## Ir8Mn (No. 139)
rev-vdW-DF2 results
total magnetic moment per atom: 0.14 Bohr magnetons per atom

## Mg7S2Se3Te2 (No. 160)
PET-OMAD-S (machine-learned potential) results
lowest zone-center optical phonon frequency (negative if imaginary): 20.08 cm-1

## GaInTe2 (No. 8)
rev-vdW-DF2 results
volume per atom: 30.1 Å³ per atom

## iron monostannide (FeSn) (No. 65)
DFT (LDA) results
DOS within ~0.4 eV of E_F: 0.811 states/eV per atom
spin polarization P close to the Fermi level: -31.11 %
largest single-site spin moment (m_max): 2.287 Bohr magnetons
experimental value: FeSn (P6/mmm): ordered moment 1.55 μB (for Fe, 4.2 K)

## Zn2PtNiSr4N2 (No. 139)
DFT-HSE06 results
speed of sound (longitudinal, polycrystalline): 4.093 km s⁻¹
v_t (polycrystal): 2.197 km s⁻¹
Debye temperature from elastic constants: 261.1 K

## NbSi2 (Cmcm)
DFT-PBEsol results
remark: without LO-TO splitting
highest Γ-point phonon frequency: 444 cm-1

## SnCo3Fe2 (No. 164), keeping the Fe2Co3Ge lattice
vdW-DF-cx results
total magnetic moment per atom: 1.58 Bohr magnetons per atom

## SrCa2PbTeSe3 (Pm)
DFT (LDA) results
ΔH_f: -1.59 eV per atom